{"compound": "Co2RhNb", "space_group": "P4/mmm, No. 123", "system": "neutral missing rhodium atom (VRh), 32 atoms/cell", "method": "LDA", "DOS near E_F (about ±0.4 eV) [states/eV per atom]": 1.066}
{"compound": "Ta11W", "space_group": "Cmmm", "method": "r²SCAN", "DOS near E_F (about ±0.4 eV) [states/eV per atom]": 1.164}
{"compound": "WHfC", "space_group": "P31m, No. 157", "system": "neutral tungsten-on-hafnium antisite (WHf), 27 atoms/cell", "method": "HISS", "DOS near E_F (about ±0.4 eV) [states/eV per atom]": 0.261}
{"compound": "Ga13Mg3", "space_group": "Amm2, No. 38", "system": "substitutional aluminum impurity at the gallium site (AlGa) (site 3 of 7), substituted fraction x = 1/26", "method": "GGA-PBEsol", "DOS near E_F (about ±0.4 eV) [states/eV per atom]": 0.363}
{"compound": "In2CuAu3", "space_group": "P4mm, No. 99", "method": "GGA-PBEsol", "DOS near E_F (about ±0.4 eV) [states/eV per atom]": 0.331}
{"compound": "Cu2Pt3Ca", "space_group": "P6/mmm, No. 191", "method": "MS1", "DOS near E_F (about ±0.4 eV) [states/eV per atom]": 0.585}
{"compound": "Al2Ti", "space_group": "P63/mmc, No. 194", "system": "substitutional manganese impurity at the titanium site (MnTi), substituted fraction x = 1/12", "method": "GGA-PBEsol", "DOS near E_F (about ±0.4 eV) [states/eV per atom]": 0.500, "spin polarization P close to the Fermi level [%]": 0.47, "total spin moment m_s of the cell [Bohr magnetons]": 2.21, "largest local magnetic moment (spin contribution) [Bohr magnetons]": 3.121}
{"compound": "SnLaSe", "space_group": "P4/nmm, No. 129", "system": "neutral selenium-on-tin antisite (SeSn), 24 atoms/cell", "method": "GGA-PBEsol", "DOS near E_F (about ±0.4 eV) [states/eV per atom]": 0.516}
{"compound": "SnZr4S8", "space_group": "R-3m, No. 166", "method": "HSEsol", "DOS near E_F (about ±0.4 eV) [states/eV per atom]": 0.302}
{"compound": "NiLaP", "space_group": "P63/mmc, No. 194", "system": "substitutional oxygen impurity at the phosphorus site (OP), substituted fraction x = 1/12", "method": "LDA", "DOS near E_F (about ±0.4 eV) [states/eV per atom]": 0.556}
{"compound": "ZnGa3Al12", "space_group": "P4/mmm", "system": "neutral Al vacancy (site 4 of 5), 32-atom cell", "method": "r²SCAN", "DOS near E_F (about ±0.4 eV) [states/eV per atom]": 0.381}
{"compound": "Ta5GaB2", "space_group": "Fmmm", "system": "neutral Ga vacancy, 32-atom cell", "method": "LDA", "DOS near E_F (about ±0.4 eV) [states/eV per atom]": 0.586}
{"compound": "Bi3Sr5O", "space_group": "Fmmm, No. 69", "system": "substitutional antimony impurity at the bismuth site (SbBi) (9-fold site), substituted fraction x = 1/12", "method": "r²SCAN", "DOS near E_F (about ±0.4 eV) [states/eV per atom]": 0.178}
{"compound": "Mo12Sr2PS15", "space_group": "R3, No. 146", "method": "AM05", "DOS near E_F (about ±0.4 eV) [states/eV per atom]": 0.513}
{"compound": "Al6Cu3Ru", "space_group": "P3m1, No. 156", "system": "neutral missing copper atom (VCu) (site 3 of 3), 40 atoms/cell", "method": "HSE06", "DOS near E_F (about ±0.4 eV) [states/eV per atom]": 0.192}
{"compound": "Sr2CaPd4In3", "space_group": "P-4m2", "method": "r²SCAN", "DOS near E_F (about ±0.4 eV) [states/eV per atom]": 0.521}
{"compound": "Sc8Si3Te4Se", "space_group": "R-3m, No. 166", "system": "neutral missing scandium atom (VSc) (next to 1 Se, 2 Si and 3 Te), 32 atoms/cell", "method": "GGA-PBEsol", "DOS near E_F (about ±0.4 eV) [states/eV per atom]": 0.319}
{"compound": "SnTi3C", "space_group": "Cmcm, No. 63", "system": "neutral interstitial helium atom (He_i), 30 atoms/cell", "method": "GGA-PBEsol", "DOS near E_F (about ±0.4 eV) [states/eV per atom]": 0.630}
{"compound": "Cu8AgPt3", "space_group": "Pmmm, No. 47", "system": "substitutional gold impurity at the copper site (AuCu) (site 4 of 5), substituted fraction x = 1/32", "method": "r2SCAN+SOC", "DOS near E_F (about ±0.4 eV) [states/eV per atom]": 0.437}
{"compound": "Zr4PtCu", "space_group": "P4/mmm", "system": "neutral Pt-on-Zr antisite (14-fold site), 24-atom cell", "method": "r²SCAN", "DOS near E_F (about ±0.4 eV) [states/eV per atom]": 0.757}
{"compound": "Pt12RhIr2", "space_group": "I4/m, No. 87", "method": "rSCAN", "DOS near E_F (about ±0.4 eV) [states/eV per atom]": 1.433}
{"compound": "MgPd4Sb", "space_group": "C2/m", "system": "neutral Pd vacancy (next to 3 Mg, 7 Pd and 2 Sb), 36-atom cell", "method": "GGA-PBEsol", "DOS near E_F (about ±0.4 eV) [states/eV per atom]": 0.391}
{"compound": "Ni2LaO4", "space_group": "C2/c, No. 15", "method": "GGA-PBEsol", "remark": "doubtful: it relaxed to a cell whose proportions differ from the given one's by over 8%", "DOS near E_F (about ±0.4 eV) [states/eV per atom]": 0.611, "spin polarization P close to the Fermi level [%]": -50.61, "largest local magnetic moment (spin contribution) [Bohr magnetons]": 0.399}
{"compound": "Ni12PtSb3", "space_group": "P4/mmm, No. 123", "system": "substitutional cobalt impurity at the nickel site (CoNi) (site 5 of 5), doped with 8.33% cobalt", "method": "GGA-PBEsol", "DOS near E_F (about ±0.4 eV) [states/eV per atom]": 1.219, "spin polarization P close to the Fermi level [%]": -6.51, "total spin moment m_s of the cell [Bohr magnetons]": 0.829, "largest local magnetic moment (spin contribution) [Bohr magnetons]": 0.137}